We ran r²SCAN with HSE06's shift on amorphous Ta61Al19Nb12Si8 oxide (remark: a learned potential made the glass) and found that its calculated Tauc gap is 4.576 eV and its refractive index at 633 nm is 1.971.